{"formula": "Pt2TeCl2", "sg": "Ibam", "xc": "derived from perturbation theory for the dielectric response (r2SCAN)", "partial birefringence nγ − nβ": 0.670}
{"formula": "GaTeCl", "sg": "Pnnm", "xc": "derived from perturbation theory for the dielectric response (r2SCAN)", "partial birefringence nγ − nβ": 0.211}
{"formula": "LuOI", "sg": "Cmcm", "xc": "derived from perturbation theory for the dielectric response (r2SCAN)", "partial birefringence nγ − nβ": 0.193}
{"formula": "LaSBr", "sg": "P2_1/c", "xc": "derived from perturbation theory for the dielectric response (r2SCAN)", "partial birefringence nγ − nβ": 0.021}
{"formula": "YTeCl", "sg": "Pmmn", "xc": "derived from perturbation theory for the dielectric response (r2SCAN)", "partial birefringence nγ − nβ": 0.242}
{"formula": "RhTeCl", "sg": "C2/m", "xc": "derived from perturbation theory for the dielectric response (r2SCAN)", "partial birefringence nγ − nβ": 0.178}
{"formula": "NbNaBr3Cl5", "sg": "P1", "xc": "derived from perturbation theory for the dielectric response (r2SCAN)", "partial birefringence nγ − nβ": 0.447}
{"formula": "Lu2(CN2)Cl4", "sg": "C2/m", "xc": "derived from perturbation theory for the dielectric response (r2SCAN)", "partial birefringence nγ − nβ": 0.086}